First-principles data

Task: estimate the GGA-PBEsol result for Zn₃HgS₃Se in Pm.
Answer: calculated lowest direct bandgap 0.608 eV